Q: What does r²SCAN give for Li2ScPuS4 in P2/m?
A: The volume is 19.7 Å³ per atom.

Q: What does r²SCAN give for hexagonal BaY₄Si₃O₁₃ in P6₃?
A: The distance to the next valence band is 0.19 eV.

Task: estimate the r²SCAN result for Ba3GaO4F in I4/mcm.
Answer: mean Bader charge (Ba) 1.57 e, mean Bader charge (Ga) 1.79 e, mean Bader charge (O) -1.41 e and mean Bader charge (F) -0.86 e

Q: What does r²SCAN give for monoclinic RbTlAgF₆ in C2?
A: The magnetisation is 0.065 T.

Task: estimate the r²SCAN result for tetragonal ordered Ta₀.₅Nb₀.₅Mn in P4/mmm.
Answer: plasma frequency 4.93 eV, rms Fermi velocity 7.24 ×10⁵ m/s, resistivity times mean free path 14.8 ×10⁻¹⁶ Ω m², lowest plasma frequency 4.92 eV, highest plasma frequency 4.94 eV and resistivity times mean free path along best axis 14.7 ×10⁻¹⁶ Ω m²

Task: estimate the r²SCAN+rVV10 result for tetragonal CaEu₂AsCl₃ in P4/mmm.
Answer: volume 28.7 Å³ per atom

Q: What does r²SCAN give for monoclinic Sr₂GeS₈O₂₈ in P2₁/c?
A: The electron mass (at 3° from c) is 6.2 m_e, the electron mass (along b) is 6.4 m_e and the electron mass (at 3° from the normal to the bc plane) is 21 m_e.

Task: estimate the r²SCAN result for tetragonal CrAu₈ in I4/mmm (remark: metallic, and in good metals electrons carry most of the heat).
Answer: bulk over shear modulus 6.90, longitudinal sound speed 3.19 km/s, transverse sound speed 1.11 km/s, mean sound speed 1.26 km/s, Debye temperature 145 K and minimum lattice thermal conductivity 0.45 W/(m K)

Q: What does r²SCAN give for trigonal CsRbZrF₆ in P3̄1c?
A: The hole mass (in the ab plane) is 22 m_e and the hole mass (along c) is 22 m_e.

Task: estimate the r²SCAN result for orthorhombic La₃Mg₄Rh₄ in Immm.
Answer: elastic constant (C44) 20.7 GPa, elastic constant (C55) 18.4 GPa and elastic constant (C66) 39.2 GPa

Task: estimate the HSE result for rhombohedral KRhSeS in R3m.
Answer: calculated band gap 2.02 eV

Q: What does HSE give for orthorhombic Rb₃MoF₈ in Cmc2₁?
A: The calculated least direct gap is 2.24 eV.

Q: What does r²SCAN give for cubic ordered W₀.₂₅Mo₀.₇₅ in Fm3̄m?
A: The states at the Fermi level per eV per atom of its element (W 5d) is 0.36 and the states at the Fermi level per eV per atom of its element (Mo 4d) is 0.51.

Q: What does r²SCAN give for tetragonal Ag₂Au₃ in P4/m?
A: The mean Bader charge (Ag) is 0.24 e and the mean Bader charge (Au) is -0.16 e.

Q: What does HSE give for Na3Ca4(PO4)3(TeO3) in P63?
A: The calculated least direct gap is 6.26 eV, the calculated band gap with spin-orbit coupling is 6.24 eV and the calculated least direct gap with spin-orbit coupling is 6.24 eV.

Q: What does r²SCAN+rVV10 give for BaAcGaS4 in P21/m?
A: The quadrupole coupling size (Ga) is 6.44 MHz, the highest NQR line (Ga) is 3.60 MHz, the field gradient Vzz (Ac) is -21.2 ×10²¹ V/m² and the field gradient's asymmetry (Ac) is 0.75.